| Formula | Space group | Method | Remark | Energy of mixing ΔE_mix (reference states: Na₂AgCl₃ and Na₂AgI₃, both in space group Immm) [meV atom⁻¹] |
|---|---|---|---|---|
| Na₄Ag₂I₅Cl | No. 12 | PBEsol | doubtful: the cell and its end members may not have kept one structure | 2.391 |